Calculated properties

BiSr4P2 in I-42d, No. 122 by r2SCAN+rVV10 => mean Bader charge on strontium atoms 1.38 e, mean Bader charge on bismuth atoms -1.68 e, mean Bader charge on phosphorus atoms -1.91 e
Zr2RhB6 in Pbam by r²SCAN => interband ε2 averaged over 800–2500 nm 41
Ti2MnTl2S6 in C2/m, No. 12 by r²SCAN => magnetisation μ0M 0.23 T
ZnPd9Fe2 in P4/mmm, No. 123 by r²SCAN => magnetisation μ0M 0.62 T, spin polarization at EF -50 %
InCaCsS3 in Cmcm, No. 63 by HSE06 => calculated Eg^dir 3.07 eV, calculated electronic band gap Eg with SOC included 3.06 eV
CuRu3Zr4 in Pmmm, No. 47 by r²SCAN => C44 41.2 GPa, C55 62.8 GPa, C66 64.2 GPa
Sr2GeTe2S2 in P21/m, No. 11 by r2SCAN + spin-orbit coupling => r2SCAN+SOC band gap 0.61 eV
Cr5Mn6Al in Cmmm by r²SCAN => magnetisation μ0M 0.50 T, spin polarization at EF -7 %
CuYCaTe3 in Cmcm, No. 63 by r2SCAN+rVV10 => yttrium 4d occupation number per atom 2.0, copper 3d occupation number per atom 9.8, occupied Cu 3d band center relative to the valence band maximum -2.38 eV, tellurium 5s occupation number per atom 1.8, occupied Te 5s band center relative to the valence band maximum -11.24 eV, tellurium 5p occupation number per atom 4.9
PdGe4 in Ccce, No. 68 by r²SCAN => average atomic basin volume of palladium from Bader analysis 17.7 Å^3, average atomic basin volume of germanium from Bader analysis 17.9 Å^3
orthorhombic perovskite FeNaF3 by r2SCAN+U => C44 16.9 GPa, C55 36.6 GPa, C66 22.1 GPa
NaSrLaF6 in P3 by r²SCAN => principal EFG component Vzz at the Na site 1.21 ×10²¹ V/m², ηQ(Na) 0.00, unsigned quadrupole coupling constant (QCC) of Na 3.05 MHz, position of the highest-frequency peak in the sodium NQR spectrum 1.52 MHz, principal EFG component Vzz at the Sr site -0.96 ×10²¹ V/m², ηQ(Sr) 0.00
GaAu4Cu5 in P-1, No. 2 by r²SCAN => C11 198 GPa, C12 117 GPa, C13 128 GPa, C22 210 GPa, C23 129 GPa, C33 200 GPa
PbCPH6Cl3 in Pm, No. 6 by r2SCAN+rVV10 shifted to the HSE06 gap => direct-transition absorption onset at α = 1 × 10⁴ cm⁻¹ 3.20 eV, calculated onset energy in excess of the band gap Eg 0.10 eV, direct-transition absorption onset at α = 10 × 10⁴ cm⁻¹ 3.85 eV, direct optical absorption coefficient α at λ = 589 nm 0.00 per μm, ideal PCE at 0.5 μm absorber thickness (direct transitions only) 2.8 %
YCm4N5 in I4/m, No. 87 by r²SCAN => nitrogen 2p occupation number per atom 4.0, mean energy of the filled nitrogen 2p states measured from the Fermi level -2.82 eV
TlUF5 in P21/c by r2SCAN+U => formation energy -3.47 eV atom⁻¹
PdRu4Y5 in P4/mmm, No. 123 by r²SCAN => spectral width of the indefinite-permittivity range 0.00 eV, interband ε2 averaged over 800–2500 nm 22
NbAs in P-6m2, No. 187 by r²SCAN => principal EFG component Vzz at the Nb site -0.70 ×10²¹ V/m², ηQ(Nb) 0.00, unsigned quadrupole coupling constant (QCC) of Nb 5.42 MHz, position of the highest-frequency peak in the niobium NQR spectrum 0.903 MHz, principal EFG component Vzz at the As site -1.67 ×10²¹ V/m², ηQ(As) 0.00
Ir5Rh2Cr in I4/mmm, No. 139 by r²SCAN (remark: metallic, and in good metals electrons carry most of the heat) => K/μ 1.57, longitudinal acoustic velocity 5.68 km/s, transverse sound velocity 3.33 km/s, Debye sound velocity vD 3.69 km/s, Debye characteristic temperature 458 K, lower limit of lattice thermal conductivity 1.2 W m⁻¹ K⁻¹
MoZnMg2N4 in I-42m, No. 121 by r²SCAN => principal EFG component Vzz at the Mg site -0.58 ×10²¹ V/m², ηQ(Mg) 0.00, unsigned quadrupole coupling constant (QCC) of Mg 2.77 MHz, position of the highest-frequency peak in the magnesium NQR spectrum 0.832 MHz, principal EFG component Vzz at the Zn site 3.11 ×10²¹ V/m², ηQ(Zn) 0.00
Al8Ga3 in C2/m, No. 12 by r²SCAN => interband imaginary permittivity ε″ at 3 eV 6.1, interband imaginary permittivity ε″ at 5 eV 1.2
Mn2Ba3S7 in I4/mmm, No. 139 by r²SCAN => logarithmic volume derivative of the magnetic moment 0.77, bulk modulus (K) 55.4 GPa
C16H18O2S in P21, No. 4 by r2SCAN+rVV10 => carbon 2p occupation number per atom 2.8, occupied C 2p band center relative to the valence band maximum -4.98 eV, hydrogen 1s occupation number per atom 0.7, occupied H 1s band center relative to the valence band maximum -5.52 eV, oxygen 2p occupation number per atom 4.2, occupied O 2p band center relative to the valence band maximum -4.74 eV
In4Mg3 in I4/mmm, No. 139 by r²SCAN => plasma energy ħω_p 7.90 eV, Fermi velocity vF (rms) 11.9 ×10⁵ m/s, figure of merit ρ0λ 9.71 ×10⁻¹⁶ Ω m², minimum plasma energy ħω_p 7.17 eV, ωp,max 8.24 eV, resistivity scaling figure of merit ρλ for the best axis 8.96 ×10⁻¹⁶ Ω m²